DFT results

* Ga2RuO5 (R-3m): r²SCAN formation energy from the elements -1.53 eV atom⁻¹
* Ba3Al2Ir2O12 (Pn-3m): r²SCAN theoretical density 7.30 g/cc, decomposition energy (negative if stable) 160 meV/atom, cohesive energy of the solid 5.36 eV atom⁻¹